Relaxed structures from a DFT study of Ni(Me-amd)2 adsorbed on Al/Ni-terminated NiAl(110) precovered with 5.5 C2H5 per nm²

They can include metastable forms and reference structures, such as a clean host or a free molecule. Learned potentials proposed many of the starting structures, and made any amorphous part.

A slab (Al56C26H63N4Ni57), relaxed in rev-vdW-DF2 with the first 56 atoms held:
206
Lattice="14.112 0 0 -4.704 11.6418 0 0 0 27.5" pbc="T T F"
Ni 0 0 6
Ni 7.056 0 6
Al 4.704 0.832 6
Al 11.76 0.832 6
Ni 2.352 1.663 6
Ni 9.408 1.663 6
Al 0 2.495 6
Al 7.056 2.495 6
Ni 4.704 3.326 6
Ni 11.76 3.326 6
Al 2.352 4.158 6
Al 9.408 4.158 6
Ni 0 4.989 6
Ni 7.056 4.989 6
Al -2.352 5.821 6
Al 4.704 5.821 6
Ni 2.352 6.652 6
Ni 9.408 6.652 6
Al 0 7.484 6
Al 7.056 7.484 6
Ni -2.352 8.316 6
Ni 4.704 8.316 6
Al 2.352 9.147 6
Al 9.408 9.147 6
Ni 0 9.979 6
Ni 7.056 9.979 6
Al -2.352 10.81 6
Al 4.704 10.81 6
Ni 3.528 0 8.037
Ni 10.584 0 8.037
Al 1.176 0.832 8.037
Al 8.232 0.832 8.037
Ni 5.88 1.663 8.037
Ni 12.936 1.663 8.037
Al 3.528 2.495 8.037
Al 10.584 2.495 8.037
Ni 1.176 3.326 8.037
Ni 8.232 3.326 8.037
Al -1.176 4.158 8.037
Al 5.88 4.158 8.037
Ni 3.528 4.989 8.037
Ni 10.584 4.989 8.037
Al 1.176 5.821 8.037
Al 8.232 5.821 8.037
Ni -1.176 6.652 8.037
Ni 5.88 6.652 8.037
Al 3.528 7.484 8.037
Al 10.584 7.484 8.037
Ni 1.176 8.316 8.037
Ni 8.232 8.316 8.037
Al -1.176 9.147 8.037
Al 5.88 9.147 8.037
Ni -3.528 9.979 8.037
Ni 3.528 9.979 8.037
Al 1.176 10.81 8.037
Al 8.232 10.81 8.037
Ni 9.476 1.681 10.031
Al -0.019 2.442 10.043
Al 7.071 2.458 10.021
Al 2.407 4.144 10.025
Al 9.431 4.13 10.025
Ni -0.018 4.938 10.018
Ni 7.092 4.989 10.01
Al -2.321 5.791 10.043
Ni 9.408 6.629 10.01
Al 9.411 9.107 10.021
Al -2.341 10.767 10.026
Al 4.735 10.803 10.007
Ni -4.663 11.62 10.038
Ni 2.342 11.61 10.035
Al 4.72 0.785 10.082
Al 11.809 0.815 10.056
Ni 2.351 1.653 10.089
Ni 4.705 3.253 10.101
Al 4.74 5.785 10.096
Ni 2.438 6.645 10.059
Al 0.039 7.46 10.101
Al 7.061 7.453 10.073
Ni -2.279 8.29 10.096
Al 2.361 9.107 10.051
Ni 7.026 9.907 10.075
Ni 11.757 3.274 10.208
Ni 4.744 8.294 10.194
Ni -0.008 9.92 10.226
Ni 1.167 3.315 11.833
Ni 8.272 3.263 11.91
Ni 10.561 4.944 11.902
Ni -3.525 9.906 11.908
Ni 3.588 10.014 11.86
Ni -1.272 11.57 11.926
Ni 5.942 11.637 11.902
Al 8.327 0.801 12.034
Ni 5.983 1.647 11.995
Al 5.975 4.096 12.043
Ni 3.589 4.909 12.036
Al 1.219 5.765 11.966
Ni -1.142 6.585 12.013
Al 10.596 7.442 12.047
Ni 1.26 8.298 12.046
Ni 8.279 8.282 11.984
Al 8.256 10.728 12.043
Ni 12.961 1.608 12.063
Al 8.295 5.723 12.14
Ni 5.92 6.596 12.051
Al 3.551 2.42 12.237
Al -1.137 4.126 12.221
Al 1.226 10.811 12.209
Al 1.18 0.737 12.264
Al 3.569 7.398 12.271
Al 5.886 9.172 12.448
Al 10.592 2.425 12.54
Al -1.189 9.083 12.506
H 5.737 1.421 13.805
H 3.299 4.681 13.833
C 7.522 6.706 13.805
C 5.725 0.29 13.942
H -1.16 6.332 13.927
H 6.408 6.782 13.939
H 1.507 8.536 13.877
C 0.156 1.273 14.012
H 13.226 1.713 13.957
C 3.405 3.555 13.985
C -1.422 5.234 13.977
H 7.879 7.749 13.979
C 2.52 8.029 13.98
H 11.62 5.242 14.24
H 4.692 0.128 14.298
H 0.742 2.119 14.405
H 2.41 3.316 14.4
H 3.137 8.86 14.355
C 5.721 9.611 14.462
H 4.774 10.18 14.471
C 10.264 2.653 14.566
C -1.225 9.029 14.572
H 6.497 10.379 14.621
H 7.774 0.105 14.713
H 9.179 2.846 14.655
H 5.503 3.535 14.674
H 8.959 10.9 14.661
H 1.652 6.172 14.753
H 10.759 3.59 14.868
H 0.443 4.472 14.879
H 7.672 4.796 14.896
H -0.377 8.411 14.919
H -3.393 9.131 14.88
H -1.007 10.063 14.893
C 0.131 0.123 15.028
C 8.051 5.828 14.961
H 9.152 5.767 14.951
H -2.737 7.494 15.002
C 6.732 0.006 15.064
C 4.481 3.376 15.063
C -0.616 4.627 15.139
C 2.358 6.957 15.064
C -2.524 8.553 15.229
H -3.556 11.393 15.229
H 10.059 0.607 15.306
H 11.72 1.199 15.335
H 3.313 6.458 15.295
H -1.023 3.642 15.417
C 10.673 1.502 15.482
H 4.464 2.361 15.489
H 5.109 7.736 15.452
H 1.915 10.621 15.451
C 5.731 8.628 15.634
H 6.601 0.711 15.903
H 4.35 4.085 15.898
H 7.739 6.244 15.934
H 6.747 8.274 15.861
H 13.796 0.434 15.989
H -0.65 5.271 16.038
H 1.972 7.389 16.006
H -2.483 8.64 16.331
H 10.567 1.767 16.551
H 1.66 2.024 16.626
H 5.346 9.107 16.553
H 4.043 0.145 16.74
H 2.434 4.785 17.181
H 9.386 3.677 17.377
C 1.645 1.902 17.723
H 5.535 6.363 17.659
C 4.055 0.125 17.849
H 1.391 0.856 17.935
H 8.762 1.325 17.86
N 6.96 2.423 17.999
H 7.293 0.367 18.116
H 0.852 2.552 18.116
C 7.373 3.696 18.101
N 6.288 4.464 18.119
H 8.912 5.214 18.142
C 8.805 4.125 18.198
H -1.505 11.154 18.181
H 0.268 11.25 18.163
C 2.98 2.268 18.288
Ni 5.17 2.958 18.344
C 2.597 4.674 18.271
H 7.196 6.37 18.297
C 7.792 1.307 18.386
N 4.022 1.443 18.441
C 6.214 5.875 18.377
N 3.37 3.503 18.617
H 3.122 5.571 18.626
H 1.607 4.657 18.759
H 9.248 3.78 19.146
H 5.821 6.07 19.391
H 7.991 1.28 19.475

A slab (Al56C26H63N4Ni57), relaxed in rev-vdW-DF2 with the first 56 atoms held:
206
Lattice="14.112 0 0 -4.704 11.6418 0 0 0 27.5" pbc="T T F"
Ni 0 0 6
Ni 7.056 0 6
Al 4.704 0.832 6
Al 11.76 0.832 6
Ni 2.352 1.663 6
Ni 9.408 1.663 6
Al 0 2.495 6
Al 7.056 2.495 6
Ni 4.704 3.326 6
Ni 11.76 3.326 6
Al 2.352 4.158 6
Al 9.408 4.158 6
Ni 0 4.989 6
Ni 7.056 4.989 6
Al -2.352 5.821 6
Al 4.704 5.821 6
Ni 2.352 6.652 6
Ni 9.408 6.652 6
Al 0 7.484 6
Al 7.056 7.484 6
Ni -2.352 8.316 6
Ni 4.704 8.316 6
Al 2.352 9.147 6
Al 9.408 9.147 6
Ni 0 9.979 6
Ni 7.056 9.979 6
Al -2.352 10.81 6
Al 4.704 10.81 6
Ni 3.528 0 8.037
Ni 10.584 0 8.037
Al 1.176 0.832 8.037
Al 8.232 0.832 8.037
Ni 5.88 1.663 8.037
Ni 12.936 1.663 8.037
Al 3.528 2.495 8.037
Al 10.584 2.495 8.037
Ni 1.176 3.326 8.037
Ni 8.232 3.326 8.037
Al -1.176 4.158 8.037
Al 5.88 4.158 8.037
Ni 3.528 4.989 8.037
Ni 10.584 4.989 8.037
Al 1.176 5.821 8.037
Al 8.232 5.821 8.037
Ni -1.176 6.652 8.037
Ni 5.88 6.652 8.037
Al 3.528 7.484 8.037
Al 10.584 7.484 8.037
Ni 1.176 8.316 8.037
Ni 8.232 8.316 8.037
Al -1.176 9.147 8.037
Al 5.88 9.147 8.037
Ni -3.528 9.979 8.037
Ni 3.528 9.979 8.037
Al 1.176 10.81 8.037
Al 8.232 10.81 8.037
Al 7.06 2.466 10.025
Al 2.383 4.142 9.999
Al 9.425 4.123 10.025
Ni -0.022 4.944 10.014
Ni 7.081 4.981 10.031
Al -2.329 5.792 10.042
Ni 9.401 6.629 10.011
Ni 2.417 6.665 10.027
Al 7.068 7.451 10.05
Al 9.418 9.106 10.028
Ni 7.053 9.927 10.04
Al -2.339 10.774 10.024
Al 4.74 10.805 10.014
Ni -4.663 11.626 10.025
Al 4.723 0.787 10.089
Al 11.807 0.814 10.089
Ni 2.37 1.655 10.126
Ni 9.499 1.669 10.073
Al -0.006 2.448 10.058
Ni 4.69 3.253 10.092
Al 4.75 5.796 10.05
Al 0.031 7.456 10.1
Ni -2.274 8.294 10.106
Ni 4.708 8.282 10.133
Al 2.361 9.12 10.082
Ni 2.354 11.592 10.076
Ni 11.76 3.279 10.221
Ni -0.006 9.918 10.214
Ni 1.234 3.329 11.86
Ni 8.243 3.309 11.926
Ni 3.577 4.937 11.897
Ni 10.539 4.956 11.899
Ni -3.508 9.919 11.908
Ni 3.57 10.045 11.923
Ni -1.272 11.576 11.922
Ni 10.649 0.003 11.982
Al 8.272 0.884 12.009
Ni 5.944 1.663 12
Al 1.246 5.739 11.979
Ni -1.148 6.581 12.013
Ni 5.902 6.616 12.03
Al 10.588 7.444 12.043
Ni 1.236 8.245 12.049
Ni 8.255 8.273 12.005
Al 8.287 10.727 12.037
Ni 12.984 1.628 12.07
Al 5.916 4.111 12.097
Al 5.909 9.131 12.099
Al -1.123 4.143 12.208
Al 8.271 5.748 12.157
Al 1.209 10.779 12.224
Al 1.168 0.742 12.268
Al 3.566 7.389 12.265
Al 3.535 2.491 12.46
Al 10.58 2.466 12.542
Al -1.186 9.081 12.495
C 5.2 10.198 13.729
C 7.495 6.823 13.804
H 4.083 10.308 13.806
H 5.539 11.273 13.797
H 5.712 1.295 13.871
H 13.174 1.787 13.928
H -1.247 6.42 13.861
C 5.595 0.175 13.975
C 0.106 1.348 13.993
C -1.345 5.294 13.952
H 6.385 6.887 13.957
H 7.85 7.868 13.986
H 1.496 8.108 13.996
C 2.6 7.869 14.056
H 4.529 0.069 14.236
H 11.727 5.178 14.3
H 0.697 2.203 14.351
H 3.03 8.799 14.446
C 3.401 2.659 14.519
C 10.57 2.699 14.597
C -1.316 9.008 14.557
H 2.466 3.227 14.672
H 0.675 4.838 14.692
H 2.531 5.754 14.684
H -3.494 9.212 14.7
H 11.54 3.162 14.842
H 9.801 3.469 14.782
H 8.867 11.029 14.767
H 3.222 1.654 14.941
H 4.71 4.379 14.867
H 7.643 4.92 14.9
H 9.156 5.849 14.883
C 8.058 5.941 14.942
H -2.932 7.542 14.853
H -0.519 8.345 14.943
H -1.074 10.024 14.912
C 5.672 9.536 15.039
H 2.831 11.547 14.966
C 0.066 0.257 15.071
C -0.363 4.867 15.055
C 2.794 6.744 15.086
H 5.355 8.485 15.105
C -2.682 8.588 15.108
H 6.77 9.552 15.124
H 5.492 2.825 15.195
C 1.758 11.405 15.172
H 9.374 1.008 15.312
C 4.535 3.366 15.268
H -3.63 11.514 15.293
H 11.13 0.734 15.383
H -0.594 3.853 15.421
H 3.854 6.679 15.383
H 1.608 10.345 15.429
C 10.343 1.496 15.508
H -0.396 5.551 15.922
H 7.819 6.391 15.921
H 5.258 10.067 15.914
H 13.751 0.648 16.014
H 2.197 6.911 16
H 6.22 0.362 16.068
H -2.739 8.659 16.207
H 4.306 3.477 16.344
H 10.339 1.783 16.577
H 8.647 3.959 16.972
H 11.453 4.013 17.066
H -1.457 7.072 17.349
H 5.938 6.546 17.52
H 7.33 11.241 17.798
N 7.457 7.932 17.867
H 5.356 8.185 17.875
C 8.447 4.266 18.017
N 9.211 9.18 18
H -3.084 10.206 17.983
C 11.435 4.228 18.148
H 7.379 4.508 18.097
C 6.129 7.442 18.132
C 7.877 9.183 18.081
Ni 9.218 7.295 18.207
H 5.97 10.183 18.244
H -4.505 11.242 18.225
N 9.228 5.404 18.441
C 10.564 5.415 18.416
C -1.785 7.122 18.405
C 7.035 10.378 18.413
H -1.646 4.4 18.478
C -4.069 10.259 18.469
N 10.97 6.674 18.603
H 11.04 3.335 18.653
H 8.634 3.392 18.666
H -1.699 8.167 18.732
H -1.077 6.529 19.01
H 5.99 7.157 19.192
H 7.171 10.659 19.47
H -3.909 10.219 19.564

A slab (Al56C26H63N4Ni57), relaxed in rev-vdW-DF2 with the first 56 atoms held:
206
Lattice="14.112 0 0 -4.704 11.6418 0 0 0 27.5" pbc="T T F"
Ni 0 0 6
Ni 7.056 0 6
Al 4.704 0.832 6
Al 11.76 0.832 6
Ni 2.352 1.663 6
Ni 9.408 1.663 6
Al 0 2.495 6
Al 7.056 2.495 6
Ni 4.704 3.326 6
Ni 11.76 3.326 6
Al 2.352 4.158 6
Al 9.408 4.158 6
Ni 0 4.989 6
Ni 7.056 4.989 6
Al -2.352 5.821 6
Al 4.704 5.821 6
Ni 2.352 6.652 6
Ni 9.408 6.652 6
Al 0 7.484 6
Al 7.056 7.484 6
Ni -2.352 8.316 6
Ni 4.704 8.316 6
Al 2.352 9.147 6
Al 9.408 9.147 6
Ni 0 9.979 6
Ni 7.056 9.979 6
Al -2.352 10.81 6
Al 4.704 10.81 6
Ni 3.528 0 8.037
Ni 10.584 0 8.037
Al 1.176 0.832 8.037
Al 8.232 0.832 8.037
Ni 5.88 1.663 8.037
Ni 12.936 1.663 8.037
Al 3.528 2.495 8.037
Al 10.584 2.495 8.037
Ni 1.176 3.326 8.037
Ni 8.232 3.326 8.037
Al -1.176 4.158 8.037
Al 5.88 4.158 8.037
Ni 3.528 4.989 8.037
Ni 10.584 4.989 8.037
Al 1.176 5.821 8.037
Al 8.232 5.821 8.037
Ni -1.176 6.652 8.037
Ni 5.88 6.652 8.037
Al 3.528 7.484 8.037
Al 10.584 7.484 8.037
Ni 1.176 8.316 8.037
Ni 8.232 8.316 8.037
Al -1.176 9.147 8.037
Al 5.88 9.147 8.037
Ni -3.528 9.979 8.037
Ni 3.528 9.979 8.037
Al 1.176 10.81 8.037
Al 8.232 10.81 8.037
Al 0 2.477 10.047
Al 7.053 2.482 10.018
Al 9.394 4.113 9.986
Al 4.716 5.811 10.018
Al 11.748 5.803 10.043
Al 0.016 7.474 9.974
Al 7.059 7.464 10.047
Al 2.383 9.156 10.042
Ni 0.04 10.044 9.978
Al -2.305 10.872 10.032
Ni 7.083 0.019 10.061
Al 4.689 0.839 10.073
Al 11.718 0.805 10.08
Ni 9.365 1.588 10.051
Ni 2.366 1.706 10.148
Ni 4.699 3.318 10.082
Ni 11.804 3.308 10.111
Al 2.36 4.19 10.092
Ni 7.081 4.987 10.082
Ni -2.383 8.307 10.06
Ni 4.677 8.283 10.064
Al 9.402 9.125 10.065
Ni 7.092 9.99 10.051
Al 4.721 10.802 10.051
Ni 9.391 11.616 10.108
Ni 0.005 4.985 10.184
Ni 2.357 6.648 10.193
Ni 9.364 6.628 10.162
Ni 10.466 4.902 11.846
Ni -1.119 6.706 11.849
Ni 5.875 1.715 11.934
Ni 8.222 3.293 11.919
Ni 1.151 3.377 11.942
Ni 1.104 8.321 11.862
Al -1.129 9.214 11.931
Ni -3.42 10.04 11.853
Ni 12.894 1.583 11.954
Ni 3.586 5.066 11.998
Ni 5.905 6.632 11.965
Ni 8.188 8.259 11.99
Al 5.894 9.116 11.977
Ni 3.575 10.079 11.983
Al 1.2 0.813 12.128
Al 10.516 2.436 12.052
Al 5.909 4.126 12.106
Al 1.241 10.769 12.05
Ni 3.618 0.043 12.22
Al 10.611 7.405 12.196
Al 3.521 7.586 12.207
Al 8.164 10.756 12.242
Ni 5.755 11.629 12.175
Al 3.521 2.554 12.308
Al -1.249 4.215 12.333
Al 1.207 5.821 12.474
Al 8.222 5.767 12.557
Al 8.12 0.895 12.68
C 0.306 1.758 13.735
H 13.296 1.913 13.719
C 5.049 5.338 13.658
H -1.46 7.191 13.729
H 8.811 8.47 13.67
H 3.943 5.463 13.841
H 5.435 6.386 13.795
H 0.665 2.811 13.861
H -2.254 8.742 13.883
H 3.459 9.641 13.889
C 8.807 9.595 13.885
H 9.902 9.804 13.903
Ni 5.912 0.418 14.018
C -2.457 7.658 13.972
C 3.533 8.528 14.045
N 3.974 0.156 14.226
H 11.538 3.176 14.222
C 5.792 11.208 14.154
N 3.362 2.421 14.264
H 8.019 3.188 14.296
C 12.123 4.112 14.273
H 11.347 4.898 14.306
H 0.732 7.575 14.262
H 6.322 10.263 14.316
H 2.289 4.186 14.406
C 0.845 6.484 14.427
H 9.551 6.566 14.415
H 2.542 8.317 14.464
H -0.51 9.731 14.544
H 4.767 11.002 14.483
C 8.734 5.85 14.568
H -0.18 6.127 14.59
N 7.771 1.171 14.736
H 5.412 3.455 14.744
H 5.63 8.277 14.651
H 12.159 0.819 14.811
C 5.65 4.525 14.81
H 6.733 4.619 14.774
H 9.254 4.898 14.765
C 3.804 1.336 14.912
C 0.587 0.983 15.029
H 10.588 1.583 14.976
H -2.099 10.404 15.026
C -1.012 10.589 15.012
H -4.535 11.618 14.973
C 11.111 0.623 15.06
C 2.765 3.464 15.079
C 4.62 8.278 15.092
H 1.66 0.863 15.197
C 8.103 2.527 15.172
C 8.302 9.635 15.346
H 9.139 2.618 15.539
H -0.231 3.636 15.529
C -2.685 7.406 15.467
H 7.375 9.061 15.463
N 2.048 10.971 15.528
C -1.224 4.098 15.607
H 2.738 6.285 15.561
H 7.083 6.907 15.606
H 4.494 7.3 15.582
H 1.989 3.057 15.749
H 3.485 4.01 15.705
C 1.649 6.247 15.71
H 11.208 6.358 15.704
H 8.108 10.645 15.72
C 7.641 0.257 15.763
H 5.322 4.911 15.794
C 7.968 6.293 15.825
H 10.586 8.005 15.843
H 0.15 1.476 15.918
H 4.627 9.045 15.887
H 7.421 2.882 15.963
H -1.075 5.108 16.011
H -1.789 7.697 16.047
H 9.041 9.177 16.023
H 11.079 0.312 16.123
H 1.133 9.175 16.081
H -0.666 10.654 16.052
H 1.412 5.271 16.154
C 3.981 1.397 16.415
H 12.327 3.531 16.374
H 7.622 5.436 16.421
H 8.616 6.887 16.491
H 1.407 7.001 16.479
C 1.8 9.931 16.509
H 4.335 2.394 16.706
H 4.719 0.662 16.756
H 2.725 9.421 16.825
H 3.037 1.213 16.957
C 8.363 0.387 17.076
H 9.138 1.157 17.057
H 4.124 11.069 17.345
H 1.318 10.336 17.422
H 7.645 0.631 17.878

A slab (Al56C26H63N4Ni57), relaxed in rev-vdW-DF2 with the first 56 atoms held:
206
Lattice="14.112 0 0 -4.704 11.6418 0 0 0 27.5" pbc="T T F"
Ni 0 0 6
Ni 7.056 0 6
Al 4.704 0.832 6
Al 11.76 0.832 6
Ni 2.352 1.663 6
Ni 9.408 1.663 6
Al 0 2.495 6
Al 7.056 2.495 6
Ni 4.704 3.326 6
Ni 11.76 3.326 6
Al 2.352 4.158 6
Al 9.408 4.158 6
Ni 0 4.989 6
Ni 7.056 4.989 6
Al -2.352 5.821 6
Al 4.704 5.821 6
Ni 2.352 6.652 6
Ni 9.408 6.652 6
Al 0 7.484 6
Al 7.056 7.484 6
Ni -2.352 8.316 6
Ni 4.704 8.316 6
Al 2.352 9.147 6
Al 9.408 9.147 6
Ni 0 9.979 6
Ni 7.056 9.979 6
Al -2.352 10.81 6
Al 4.704 10.81 6
Ni 3.528 0 8.037
Ni 10.584 0 8.037
Al 1.176 0.832 8.037
Al 8.232 0.832 8.037
Ni 5.88 1.663 8.037
Ni 12.936 1.663 8.037
Al 3.528 2.495 8.037
Al 10.584 2.495 8.037
Ni 1.176 3.326 8.037
Ni 8.232 3.326 8.037
Al -1.176 4.158 8.037
Al 5.88 4.158 8.037
Ni 3.528 4.989 8.037
Ni 10.584 4.989 8.037
Al 1.176 5.821 8.037
Al 8.232 5.821 8.037
Ni -1.176 6.652 8.037
Ni 5.88 6.652 8.037
Al 3.528 7.484 8.037
Al 10.584 7.484 8.037
Ni 1.176 8.316 8.037
Ni 8.232 8.316 8.037
Al -1.176 9.147 8.037
Al 5.88 9.147 8.037
Ni -3.528 9.979 8.037
Ni 3.528 9.979 8.037
Al 1.176 10.81 8.037
Al 8.232 10.81 8.037
Al 7.064 2.476 10.036
Al 2.38 4.147 10.008
Al 9.413 4.127 10.035
Ni -0.03 4.951 10.026
Al 4.736 5.79 10.009
Ni 9.394 6.616 10.028
Ni 2.413 6.666 10.02
Al 2.336 9.121 10.043
Al 9.433 9.115 9.986
Ni 7.038 9.933 10.029
Al -2.339 10.773 10.021
Al 4.746 10.812 10.017
Ni -4.665 11.64 10.017
Ni 2.349 11.613 10.049
Al 4.723 0.8 10.088
Al 11.788 0.805 10.122
Ni 2.369 1.663 10.122
Ni 9.498 1.668 10.084
Al -0.006 2.46 10.056
Ni 4.694 3.259 10.109
Ni 7.089 4.994 10.052
Al -2.34 5.79 10.054
Al 0.031 7.463 10.108
Al 7.061 7.453 10.055
Ni -2.277 8.289 10.11
Ni 4.697 8.314 10.088
Ni 11.753 3.272 10.217
Ni -0.003 9.925 10.222
Ni 3.55 9.998 11.842
Ni 8.248 3.313 11.936
Ni 1.229 3.35 11.872
Ni 3.591 4.976 11.891
Ni 10.488 4.961 11.911
Ni 5.866 6.592 11.938
Ni 8.285 8.29 11.89
Ni -3.53 9.914 11.896
Ni -1.265 11.583 11.908
Al 8.28 0.837 12.006
Ni 5.952 1.673 12.013
Al 1.244 5.764 11.991
Ni -1.149 6.603 12.015
Al 8.292 10.726 12.012
Ni 5.908 11.525 12.041
Ni 12.998 1.631 12.066
Al 5.925 4.135 12.115
Al 10.564 7.449 12.059
Ni 1.261 8.298 12.06
Al 1.185 0.747 12.228
Al -1.148 4.153 12.2
Al 3.576 7.414 12.239
Al 5.936 9.037 12.212
Al 1.214 10.822 12.22
Al 3.546 2.51 12.449
Al 10.599 2.406 12.477
Al -1.195 9.102 12.491
Al 8.229 5.788 12.565
H 5.719 1.409 13.836
C 0.188 1.434 13.949
H 13.21 1.746 13.936
C -1.425 5.285 13.942
H -1.22 6.399 13.873
H 1.454 8.393 13.923
C 5.647 10.176 13.932
H 5.801 11.299 13.881
C 5.816 0.285 13.971
C 2.528 8.029 13.953
H 0.699 2.359 14.248
H 11.621 5.256 14.226
H 4.608 10.098 14.285
H 4.831 0.042 14.402
H 3.058 8.907 14.352
C 10.362 2.597 14.517
C 3.428 2.651 14.51
C 7.88 6.236 14.545
H 7.921 0.317 14.613
H 9.289 2.825 14.627
H 2.211 5.936 14.572
H 6.795 6.442 14.61
C -1.267 9.076 14.557
H 2.46 3.148 14.691
H 10.879 3.543 14.736
H 8.382 7.207 14.709
H 7.629 9.539 14.663
H 0.497 4.675 14.831
H -3.441 9.236 14.753
H 9.204 11.096 14.822
H 3.333 1.63 14.921
H 4.59 4.468 14.883
H -0.445 8.441 14.938
H -1.028 10.109 14.865
C 6.919 0.08 15.015
C 2.603 6.885 14.976
H -2.832 7.594 14.995
C 6.592 9.644 15.021
C 0.346 0.378 15.055
H 5.522 2.982 15.124
C -0.567 4.758 15.105
H 1.403 0.094 15.188
C 4.521 3.429 15.248
C -2.604 8.659 15.176
H 3.647 6.698 15.273
H 11.765 1.116 15.364
H -0.9 3.755 15.413
H 6.267 8.645 15.351
H 2.255 10.683 15.38
C 10.767 1.543 15.548
H 7.801 4.252 15.468
H 10.055 0.705 15.577
H 9.382 5.042 15.599
C 8.297 5.226 15.611
H 6.765 0.735 15.892
H 2.042 7.138 15.892
H 6.598 10.311 15.899
H -0.024 0.757 16.026
H -0.632 5.417 15.988
H 4.323 3.474 16.335
H -2.621 8.811 16.271
H 10.784 1.979 16.564
H 8.036 5.576 16.627
H 0.157 10.204 16.993
H 1.961 5.192 17.254
H -1.165 7.323 17.305
H 4.919 5.762 17.623
H 6.407 6.718 17.763
N 4.605 7.813 17.806
N 3.978 9.88 17.889
H 7.765 0.102 18.023
H 9.535 0.164 18.072
C 5.368 6.631 18.123
Ni 2.828 8.384 18.126
H 7.158 8.819 18.07
C 5.022 9.057 18.058
C 0.24 10.086 18.091
C 1.738 5.474 18.301
C -0.807 7.251 18.345
H 6.604 10.494 18.337
C 0.623 7.684 18.438
C 3.952 11.229 18.406
N 1.7 6.901 18.479
N 1.05 8.953 18.465
C 6.385 9.439 18.544
H -0.784 10.004 18.495
H 0.684 11.007 18.495
H 0.783 4.997 18.577
H -0.937 6.215 18.68
H 2.526 5.038 18.934
H -1.448 7.901 18.958
H 5.4 6.421 19.21
H 3.916 11.264 19.512
H 6.453 9.285 19.634
